With r²SCAN ΔSCF on r²SCAN+rVV10 geometries, we obtain for an N atom (bonded to 2 C and Sn; one of 2 alike) of intact adsorbed Sn(NMe2)4 on Mo(110), with half a layer of O in threefold hollows (2×1) (coverage 0.89 per nm²) (remark: not checked against measurements) an initial-state part of the N 1s shift (relative to N bonded to 2 C and Sn in gaseous Sn(NMe2)4, after adding the adsorbate-free surface's work function) of 1.01 eV.